Task: estimate the optB88-vdW result for the indium gallium selenide InGaSe2 (P6_3mc, hexagonal) (remark: doubtful: it includes the strain energy of another functional's geometry).
Answer: heat of formation -0.51 eV per atom